Calculated properties

| formula | case | functional | remark | stable charge state at the a-HfO₂ VBM [e] | charge state of lowest formation energy at the conduction band minimum of amorphous HfO₂ [e] |
|---|---|---|---|---|---|
| defect complex of an oxygen vacancy and an added nitrogen atom near the a-HfO₂/a-SiO₂ heterointerface (model 2) | a-HfO₂ side of interface 1, d = 0.3 Å | r²SCAN | one site in one model; shallow levels aren't counted; the passivant doesn't stay bonded at the defect; includes a wider rearrangement of the stack; a more oxidized form may be more stable; its depth differs with its charge | 5 | -1 |